First-principles data

## Sn in Al34Ga14N48
HSE (32% exact exchange) results
energy over the unstrained binaries: 9 meV per cation

## S3 Sc1 Si1 (No. 148)
DFT-r2SCAN results
calculated band gap: 1.45 eV